Calculated properties

At the SevenNet-0 (machine-learned potential) level, a neutral Nb-on-W antisite in Nb2VWC3 (space group R3m) (28-atom cell, from the pure elements) shows a formation energy of -1.18 eV. According to AM05, a neutral missing Hf atom (v_{Hf}) in Hf2 Nb1 Pd9 (space group P4/mmm, tetragonal) (24-atom cell) has a density of states within about 0.4 eV of the Fermi level of 0.309 states/eV per atom. At the SevenNet-l3i5 (machine-learned potential) level, Au1 La1 S1 Sr1 Te2 (space group Cmcm, orthorhombic) shows a formation energy of -1.37 eV/atom. At the HSE06 hybrid DFT level, a neutral missing N atom (v_{N}) (site 2 of 3) in As1 Ga4 N3 (space group Pmn2₁, orthorhombic) (32-atom cell) shows a density of states within about 0.4 eV of the Fermi level of 0.107 states/eV per atom.